Simulation summary

Task: estimate the DFT (PBEsol) result for interstitial oxygen diffusion in zinc blende ZnS (F-43m) (path: the lowest for long-range travel, charge -2) (remark: not checked against measurements).
Answer: E_m 1.53 eV, migration volume (positive if pressure raises the barrier) -8.8 Å3, dE_m/dε for in-plane biaxial strain, (001) plane (ε > 0 in tension, min. over orientations) 16 meV/%, strain derivative of the migration barrier for biaxial strain in the (001) plane (tensile positive), maximum over orientations 44 meV/%, minimum strain derivative of the migration barrier over orientations, uniaxial stress along [110] (tensile strain positive) -24 meV/% and upper limit over orientations of the slope of hopping barrier versus tensile strain, uniaxial loading along [110] 69 meV/%

Task: estimate the PBE0-D3(BJ) result for the gas-phase reaction ScCp2Et → ScCp2 + Et.
Answer: d(Sc-C) to the leaving ligand in the reactant 2.206 Å, Wiberg-Mayer bond order to the leaving group (total) 0.70, relaxed force constant (1/compliance constant) of the scissile bond 153 N/m, QTAIM charge of the leaving ligand in the reactant -0.57 e and electronic dissociation energy to frozen fragments 301 kJ mol⁻¹

Task: estimate the ωB97M-V//ωB97X-D3(BJ) result for vapor-phase SiH2 insertion into a bond of NbBr5 producing Nb(SiH2Br)Br4 (remark: this method missed its lab check on transition metals' reaction enthalpies; the bond is only partly broken in the product).
Answer: heat of reaction ΔH at 298 K -237.9 kJ mol⁻¹, reaction Gibbs energy Δ_rG at 100 °C and 1 bar -178.2 kJ mol⁻¹, reaction Gibbs energy Δ_rG at 200 °C and 1 bar -161.8 kJ mol⁻¹, reaction Gibbs energy Δ_rG at 300 °C and 1 bar -145.5 kJ mol⁻¹ and reaction Gibbs energy Δ_rG at 400 °C and 1 bar -129.3 kJ mol⁻¹

Task: estimate the r2SCAN meta-GGA result for the 13 O atoms (those within 4 Å of the defect) at an O vacancy (charge +2; the missing O was bonded to 1 Ga and 2 Zn; nearest metals Zn at 2.4 Å, Ga at 2.5 Å, Zn at 2.7 Å, Zn at 3.0 Å and Zn at 3.4 Å) in amorphous 5:1:3 indium-gallium-zinc oxide (remark: not checked against measurements; a learned potential made the glass; includes a lasting rearrangement of the glass; without the cell's charged background, about 0.2 eV higher per unit of positive charge).
Answer: initial-state ⟨E_B(defect) − E_B(no defect)⟩ for the O 1s level of the same atoms 0.07 eV

Q: What does r2SCAN meta-GGA give for S substituting for Si at the coincidence interface of tetragonal MoSi2(110) with Si-terminated 3C-SiC(111) (one impurity atom per 0.71 nm², near-coincidence match of 4:9 surface cells, in-plane rotation 0.1°, misfit accommodated by straining SiC -2% and -2.3%) (remark: this method missed its lab check; an idealized interface, with no sites tried inside the SiC)?
A: The Rice-Wang ΔW_sep per solute, solute retained on the cleaved MoSi2 surface (< 0 embrittling) is -0.40 eV and the change in work of separation per unit area, solute on the MoSi2 fracture surface is -0.09 J m⁻².

Q: What does ωB97M-V//ωB97X-D3(BJ) give for the gas-phase dissociative electron attachment e⁻ + GaMe2(OAc) → GaMe(OAc)⁻ + CH3 (remark: not checked against measurements)?
A: The 0 K thermochemical limit for the reaction is 1.82 eV.

Task: estimate the RPBE on r²SCAN geometries result for substitutional Pb solute on the Ru site at a coherent (10-11) twin boundary in hexagonal Ru (P63/mmc) (remark: not checked against measurements).
Answer: ΔE_seg (smaller-volume site in the fault plane, negative = segregation favored) -0.077 eV and minimum segregation energy among sites near the fault, negative if attractive -0.298 eV

Q: What does LAK on r²SCAN geometries give for an In atom (neighbours O at 2.13, 2.16, 2.17, 2.23, 2.26 and 2.36 Å; nearest metal Zn at 3.14 Å; 3.94 Å from the defect) at an O vacancy (charge +1; the missing O was bonded to 2 Ga and 1 Zn; nearest metals Ga at 1.7 Å, Ga at 1.8 Å, Zn at 2.0 Å, In at 3.7 Å and Zn at 3.8 Å) in amorphous InGaZnO4 (a-InGaZnO4) (remark: a learned potential made the glass; this form is never the stable one in HSE06)?
A: The s-like net spin within the atom's PAW radius is 0.009 electrons, the p-projected spin density integrated over the atomic PAW sphere is 0.007 electrons and the d-orbital spin population in the atom's PAW sphere is 0.003 electrons.

Q: What does PBEsol ΔSCF on HSE06 geometries give for the mean line of the regular O atoms inside the amorphous SiO2 in a stack of amorphous SiO2 on rutile SnO2(101) (remark: one small model of the interface; includes this model's interface dipole)?
A: The core-level O 1s binding energy (from the valence band maximum of rutile SnO2, calibrated to one measured line) is 530.02 eV.

Q: What does ωB97X-D3(BJ) give for gaseous GeH2(SMe2)⁺ (doublet, cation of: (dimethyl sulfide)dihydridogermanium)?
A: The Hirshfeld charge of the germanium atom is 0.39 e, the Hirshfeld atomic charge of each terminal H bound to the Ge centre is 0.00 e, the Hirshfeld charge on the dimethyl sulfide ligand is 0.61 e, the Hirshfeld spin population on the Ge atom is 0.75, the Hirshfeld spin population on each terminal H atom bonded to the central Ge is 0.07 and the Hirshfeld spin population on the dimethyl sulfide ligand is 0.12.

Task: estimate the rev-vdW-DF2 result for atomic Br on B-precovered Mo(110) (23.2 B/nm²) (lateral cell area: 1.12 nm²).
Answer: total net Bader charge summed over the adsorbate atoms -0.39 e, work function shift upon adsorption -0.08 eV and wavenumber of the stiffest harmonic adsorbate mode 216 cm^-1

Task: estimate the scalar-relativistic MP2 result for an isolated pair of neutral O and Fe atoms (lowest electronic state found, relative to the separate atoms) (remark: not checked against measurements).
Answer: V(r = 0.125 Å) 10138.6 eV, V(r = 0.15 Å) 7350.6 eV, V(r = 0.2 Å) 4178.7 eV, V(r = 0.25 Å) 2579.0 eV, V(r = 0.3 Å) 1706.7 eV and V(r = 0.35 Å) 1189.8 eV

Q: What does rev-vdW-DF2 give for solid Zn(C7H10N2)(acac)2 (C7H10N2 has SMILES CN(C)c1ccncc1) (molecular crystal, space group Fdd2, 2 formula units per primitive cell)?
A: The mean Zn-O bond length is 2.051 Å, the mean Zn-N bond length is 2.047 Å, the shortest intermolecular C···H distance is 2.52 Å, the smallest intermolecular H–H separation is 2.08 Å, the shortest intermolecular O···H distance is 2.44 Å and the shortest intermolecular Zn···C distance is 4.17 Å.

Q: What does PBE0-D3(BJ)//ωB97X-D3(BJ) give for gaseous Cu(acac)2 (name: bis(acetylacetonato)copper) (remark: not checked against measurements; a ground state's spin is unsure)?
A: The adiabatic IE is 7.75 eV.

Task: estimate the r²SCAN+rVV10//rev-vdW-DF2 result for H transfer from adsorbed CH2OH to the Si/Ti-terminated C54-TiSi2(131) surface (unit cell with a < b < c) to give HCHO* and H* (remark: not checked against measurements).
Answer: energy change of the surface reaction, each species adsorbed on its own -0.58 eV

Q: What does PBE0-D3(BJ)//ωB97X-D3(BJ) give for the gas-phase dissociative electron attachment e⁻ + CF3CF2CH3 → CH3CFCF3 + F⁻ (parent molecule: 1,1,1,2,2-pentafluoropropane) (remark: not checked against measurements)?
A: The 0 K thermochemical limit for the reaction is 1.67 eV.

Q: What does ωB97M-V//ωB97X-D3(BJ) give for the gas-phase dissociative electron attachment e⁻ + TaCl2(OH) → TaCl2 + OH⁻ (remark: not checked against measurements; a ground state's spin is unsure; spin-contaminated)?
A: The 0 K thermochemical limit for the reaction is 3.86 eV.

Task: estimate the rev-vdW-DF2//r²SCAN+rVV10 result for the etch reaction LaF3(s) + Hacnac(g) → LaF2(acnac)(g) + HF(g) (acnac = 4-iminopent-2-en-2-olate) of bulk solid LaF3 (P-3c1) (remark: only r2SCAN+rVV10 has a lab check's verdict).
Answer: ΔE_rxn per atom removed (overall reaction) 3.99 eV

Task: estimate the TASK result for O vacancy with added N near the amorphous SiO2/amorphous InGaZnO4 interface (2.2 Å from interface 1 on the amorphous InGaZnO4 side) (remark: one site in one model; shallow levels aren't counted; a nearby site is lower; a lower state of another sort isn't counted; includes a wider rearrangement of the stack).
Answer: preferred charge state for a Fermi level at the valence band top of amorphous InGaZnO4 4 e and equilibrium defect charge in the n-type limit, E_F = E_C of amorphous InGaZnO4 -1 e

Q: What does rev-vdW-DF2 give for AlCl3* on Al-terminated RuAl(100) (remark: this method missed its lab check on binding energies)?
A: The Gibbs free energy change on adsorption (harmonic) at 200 °C and 10 Pa is -1.23 eV, the Gibbs free energy change on adsorption (harmonic) at 300 °C and 10 Pa is -0.97 eV and the Gibbs free energy change on adsorption (harmonic) at 400 °C and 10 Pa is -0.72 eV.

Task: estimate the r²SCAN+rVV10 result for the band of the twist of GeH2 bonded to two Si (mixed with the wag of GeH2 bonded to two Si; one mode per cell) at the reacting site before the step H* + H* → H2(g) (with one atom from each of two neighbouring top atoms that aren't dimerised (SiH-H and GeH-H); each site atom also has an outer H) on Si(001)-2x1 with a chemisorbed H layer (A_cell = 2.4 nm²).
Answer: harm. freq. 573 cm^-1 and harmonic frequency with H replaced by D 407 cm^-1

Task: estimate the DD-RSH-CAM result for the point defect Cl_Te in alpha-As2Te3 (4i Wyckoff site, 3 As neighbours, mean distance 2.80 Å) (remark: this charge state isn't settled).
Answer: d_min(Cl–As), q = +1 2.57 Å and off-center distance of the Cl dopant, charge state +1 0.27 Å

Task: estimate the r2SCAN meta-GGA result for Sc on Al's site in wurtzite AlN (P63mc) (charge 0, atom: N with 4 Al at 1.91 to 1.93 Å, 3.0 Å from the defect).
Answer: N Bader charge q (ground state) -2.40 e and Bader charge difference Δq of N (defective minus pristine crystal) 0.00 e

Q: What does PBEsol (partly with r²SCAN force constants) + T-matrix and Boltzmann transport give for the point defect In_Ga in α-Ga2O3 (charge state 0, orientational average) (remark: the same calculation in r2SCAN missed its lab check)?
A: The 300 K lattice thermal conductivity at a defect density of 1E17 cm-3 is 15.3 W m-1 K-1, the lattice thermal conductivity at 300 K for a defect concentration of 1 × 10¹⁸ cm⁻³ is 15.2 W m-1 K-1, the phononic thermal conductivity at 300 K with 1 × 10¹⁹ defects per cubic centimetre is 15.2 W m-1 K-1, the phononic thermal conductivity at 300 K with 1 × 10²⁰ defects per cubic centimeter is 14.5 W m-1 K-1 and the κ_L at 300 K with 1 × 10²¹ defects/cm³ is 11.3 W m-1 K-1.

Task: estimate the HISS result for a Ga dangling bond back-bonded to three N atoms near the interface of Si3N4 on the polar faces of GaN (0.6 Å into the GaN from interface 1, the Ga face, (0001), of GaN against Si3N4, total charge +1, reaction: Ga-H + H on an anion → bare Ga + H2) (remark: one path at one site in one model; not checked against measurements).
Answer: forward activation energy 0.46 eV, reverse barrier 1.11 eV and ΔE_rxn -0.65 eV

Task: estimate the DD-PBE0 on HSE06 geometries result for C on O's site next to a vacancy of O in monoclinic HfO2 (P21/c) (charge +1, spin 1/2, on the O site with 4 Hf at a mean 2.20 Å and the O site with 3 Hf at a mean 2.08 Å, about C1 symmetry, nucleus: O with 4 Hf at 2.13 to 2.31 Å, 2.65 Å from the atom with the most spin) (remark: this charge is never the stable one).
Answer: ¹⁷O isotropic hyperfine coupling constant -30.4 MHz, ¹⁷O anisotropic hfi parameter (A∥ − a)/2 -10.9 MHz and site spin magnetisation (Voronoi-cell integration) 0.069 electrons

Q: What does transition-state theory on rev-vdW-DF2//r²SCAN+rVV10 give for the reaction O-H* + HfCp(OMe)3 → O-Hf(OMe)3* + CpH (HfCp(OMe)3 = (cyclopentadienyl)trimethoxohafnium) on amorphous TiO2 with 4.1 OH per nm² (1.46 nm² cell, gas at 10 Pa) (remark: this method missed its lab check on sticking probabilities; a higher saddle may lie on the way; one patch of a glass that a learned potential made; with estimated vibrations)?
A: The log10 of the net rate per site in s⁻¹ at 150 °C, for this reaction in the absence of competing ones is 3.5, the log10 of the net rate per site in s⁻¹ at 250 °C, for this reaction in the absence of competing ones is 2.3, the log10 of the net rate per site in s⁻¹ at 350 °C, for this reaction in the absence of competing ones is 0.8 and the log10 of the net rate per site in s⁻¹ at 450 °C, for this reaction in the absence of competing ones is -0.3.

Q: What does LAK give for hexagonal Hf-Pd-Ga compound HfPdGa (P-62c) (DFT-r2SCAN optimised crystal structure)?
A: The ρ₀λ product along a (constant mean free path approximation) is 101 ×10⁻¹⁶ Ω m², the resistivity–mean free path product for transport along c, constant-λ approximation is 18.2 ×10⁻¹⁶ Ω m² and the ρ·λ (constant-MFP model, with ρ taken as 3/Tr σ) is 40.2 ×10⁻¹⁶ Ω m².

Q: What does r²SCAN-D4/SMD//B3LYP-D4 give for aqueous-phase Si–N bond breaking by HF in silicon nitride modeled by the Si(NH2)(OH)2-N(SiH3)2 cluster (associative pathway, 3 additional explicit waters, etchant concentration 1 mol/L) (remark: this method missed its lab check; in ωB97M-V/SMD it lies below a neighboring minimum, so is no barrier from that side)?
A: The relative free energy of the second transition structure (H transfer) at 25 °C, with the sum of the isolated reactants set to zero is 19.5 kJ mol⁻¹ and the Gibbs free energy of TS3 (2 H transfers) relative to the separated reactants at 25 °C is 24.5 kJ mol⁻¹.

Task: estimate the PBEsol on rescaled r²SCAN geometries result for C trapped at a vacancy of Al in CoAl (Pm-3m) (remark: not checked against measurements; run without spin, though r2SCAN would give the crystal moments).
Answer: common logarithm of the vacancy content per matrix atom that puts half of the C in C–vacancy complexes at 100 °C -34.6, common logarithm of the vacancy content per matrix atom that puts half of the C in C–vacancy complexes at 400 °C -19.5 and common logarithm of the vacancy content per matrix atom that puts half of the C in C–vacancy complexes at 800 °C -12.6

Q: What does r2SCAN meta-GGA give for the 15 O atoms (those within 4 Å of the defect) at an O vacancy holding one H (charge +1; as H on metal; the missing O was bonded to 3 In; nearest metals In at 2.3 Å, In at 2.7 Å, In at 2.8 Å, In at 2.8 Å and In at 3.6 Å) in amorphous In2O3 (a-In2O3) (remark: not checked against measurements; a learned potential made the glass; without the cell's charged background, about 0.2 eV higher per unit of positive charge)?
A: The initial-state ⟨E_B(defect) − E_B(no defect)⟩ for the O 1s level of the same atoms is 0.09 eV.

Q: What does rev-vdW-DF2 give for a parallel bilayer of BN in Ab Bc stacking (sites lettered from the bottom, anions in capitals, doped by two symmetric gates, carriers at 300 K, atoms held fixed, steps are vacuum above minus below, each extrapolated to the plane midway between the outermost atoms) (remark: the same calculation in r2SCAN+rVV10 missed its lab check)?
A: The ΔV at n_h = 3×10¹³ cm⁻² is 25.7 mV, the ΔV at n_h = 1×10¹³ cm⁻² is 68.3 mV, the ΔV at n_h = 0.3×10¹³ cm⁻² is 108.9 mV and the potential step at charge neutrality is 133.4 mV.